{"formula": "a-ZrO2/a-Al2O3 stack", "case": "Zr atom (bonded to 1 H at 2.01 Å and 7 O at 2.08 to 2.48 Å; bonded to the added H; 4.9 Å into the amorphous ZrO2 from the interface) at interstitial H (charge -1; 5.2 Å into the amorphous ZrO2 from the interface) in a stack", "xc": "HSE06 ΔSCF", "remark": "atoms' shifts narrowly missed their lab check; one small model of the interface; includes a wider rearrangement of the stack", "ΔBE(Zr 3d) vs. the interior mean of defect-free amorphous ZrO2 [eV]": -0.51}